Computed values

With GGA-PBE, we obtain for TaIr (Pmma) an E_f of -0.59 eV atom⁻¹.
Calculations on Bi2 Br9 K3 (P1) with r2SCAN+rVV10 yield an E_f of -1.32 eV atom⁻¹.
Calculations on Mo1 S1 Te1 (P2_1/m) with r2SCAN+D4 yield an E_f of -0.64 eV atom⁻¹.
Calculations on F3 In1 V1 (P6_3mc) with r2SCAN+U yield an E_f of -2.44 eV atom⁻¹.
With r2SCAN+rVV10, we obtain for Cs1 Mg1 Sc1 Se2 Te1 (Cmcm) an E_f of -1.55 eV atom⁻¹.
With r2SCANh, we obtain for Al1 Li2 Na1 P2 (I-42d) an E_f of -0.76 eV atom⁻¹.
Calculations on CuAu-ordered GaAlAs2 (P-4m2) with r2SCAN+rVV10 yield an E_f of -0.52 eV atom⁻¹.
With r²SCAN, we obtain for La1 Pt1 Si2 (Immm) an E_f of -1.01 eV atom⁻¹.
With r²SCAN, we obtain for full-Heusler Ru2MnSi an E_f of -0.57 eV atom⁻¹.
Calculations on Ge1 Mn4 Tm1 (Cmcm) with r²SCAN yield an E_f of -0.32 eV atom⁻¹.
Calculations on C1 Mn1 Pd1 (R3m) with r²SCAN yield an E_f of 0.26 eV atom⁻¹.
Calculations on Ra2BN2H (Cmcm) with r2SCANh yield an E_f of -0.92 eV atom⁻¹.
With r²SCAN, we obtain for Sr4NiCo2O9 (Cm) an E_f of -2.17 eV atom⁻¹.
Calculations on I2 La2 Te1 (R-3m) with r2SCAN+rVV10 yield an E_f of -1.70 eV atom⁻¹.
Calculations on LaNiPdP2 (I-4m2) (no spin) with r²SCAN yield an E_f of -1.02 eV atom⁻¹.
With r2SCAN+rVV10, we obtain for F4 O1 Os1 Rb1 (C2/m) an E_f of -2.27 eV atom⁻¹.